Calculated properties

With Stillinger-Weber (force field), we obtain for wurtzite HgS [P63mc] (remark: doubtful: it includes the strain energy of another functional's geometry) a total energy per atom referenced to the zinc-blende (B3) structure of 0.26 meV/atom.
With r2SCAN, we obtain for Sc2Pd2PBiO2 [#99] a lowest zone-center optical phonon frequency (negative if imaginary) of 22.72 cm^-1.